{"compound": "rhombohedral Sr3O2(OH)2", "space_group": "R-3m", "method": "r²SCAN+rVV10", "average volume per atom [Å3/atom]": 14.3}
{"compound": "tetragonal ordered HgSe0.5S0.5", "space_group": "P-4m2", "method": "r²SCAN+rVV10", "E_form [eV per atom]": -0.21}